Calculations on orthorhombic CrFe₁₄Ge (space group Cmmm) with r2SCAN meta-GGA yield a plasma energy ħω_p of 3.72 eV, a root-mean-square Fermi velocity of 3.19 ×10⁵ m/s, a ρλ of 14.6 ×10⁻¹⁶ Ω m², a lowest Drude plasma frequency of 3.60 eV, a maximum plasma energy ħω_p of 3.84 eV and a ρλ along the most favorable axis of 13.9 ×10⁻¹⁶ Ω m².
With r2SCAN meta-GGA, we obtain for trigonal K₃Li₂AlF₉ (space group P3̄m1) a CIELAB lightness of 11, an a* coordinate in CIELAB color space of 0.00, a CIE b* of -6 and a CIELAB chroma C* of 6.